| formula | system | functional | remark | density of states within about 0.2 eV of the Fermi level [states/eV per atom] |
|---|---|---|---|---|
| MoO$_6$Te | two-dimensional structure, at the lattice parameters of WMoO$_6$ | PBE | doubtful | 0.215 |